formula; space group; system; method; remark; result; lab value
BeCu₂SnTe₄; I-4, no. 82; -; PET-MAD-S 1.6 (machine-learned potential); -; ΔH_f -0.25 eV/atom; -
Ti₃Ga₂; P4/mbm, no. 127; -; HSE03; -; computed E_gap 0.00 eV; -
CdSiP₂; I-42d, no. 122; biaxially strained by -0.75% in the (001) plane; OFR2; -; computed lowest direct band-gap energy E_dir 1.495 eV; unstrained CdSiP2 (I-42d): smallest direct gap = 2.71 eV (300 K, reflectance spectra)
TlPbI₃; Cmcm, no. 63; +3.6% biaxial strain in (001), no Poisson relaxation; PBEsol; -; "directional harmonic mean hole mass ⟨1/m_h*⟩⁻¹ 0.770 m₀; elastic strain energy 12.65 meV/atom; mean in-plane stress (negative in compression) 1.282 GPa"; -
K4TlInCl6; C2/m; +0.5% biaxial strain in the (010) plane; CAM-B3LYP; -; computed lowest direct band-gap energy E_dir 7.115 eV; -
NaBa4Ta3O12; Im-3m; +1.5% shear strain between [110] and [001]; PBEsol; -; CBM effective mass 0.76 m₀; -
CaF2; Fm-3m; +3% biaxial strain in the (110) plane; HSE06+BSE; -; "binding energy of the first direct exciton 1.342 eV; first bright exciton energy E_X 7.927 eV; real part of the complex refractive index at 589 nm with excitonic effects 1.565"; unstrained CaF2 (Fm-3m): exciton binding energy = 1 eV (single crystal, from exciton peak to conduction band bottom, spectra accuracy about 0.6 eV, X-ray emission/quantum yield spectra), refractive index = 1.43 (typical value)
In3Al2Ga2N2As5; Cm; -; r2SCAN; -; volume 20.9 Å3/atom; -
HfWO₅; C2/m, no. 12; Cm ordering, 86% unlike pairs; SevenNet-0 (machine-learned potential); -; "aggregate shear-wave velocity V_S 3.004 km s⁻¹; θ_D^el 412.0 K"; -
TiCrIrZn; F-43m, no. 216; -; rSCAN; doubtful: it includes the strain energy of another functional's geometry; ΔH_f -0.51 eV/atom; -
Au8Zn2Ga; C2/m; -; r2SCAN; -; "crystallographic density D_x 15.81 g/cm^3; mean nearest-neighbour distance 2.659 angstrom; cell angle beta (conventional cell) 104.9 degrees; mean Ga-site bond distance (CN = 12) 2.948 angstrom"; -
Sc2CrCo3; R-3m; -; r2SCAN; -; volume 13.4 Å3/atom; -
C₁₈H₁₅ClF₃NO; P1, no. 1; -; SevenNet-l3i5+D3(BJ) (machine-learned potential); -; ΔH_f -0.30 eV/atom; -
C₁₈H₄Br₄N₄S₄; P-1, no. 2; at 2 GPa; r2SCAN+SOC; doubtful; CBM effective mass 1.04 m₀; -
LaFe₂Zn₂C; P4/mmm, no. 123; -; PBEsol+DMFT; -; "long-time d-shell moment in the paramagnet (maximum over sites) 0.765 μ_B; maximum equal-time d-shell moment 1.929 μ_B; quasiparticle mass renormalization 1.817"; -
Nb₂Co₂GaSb; I-42d, no. 122; -; HSE06; -; ΔH_f -0.32 eV/atom; -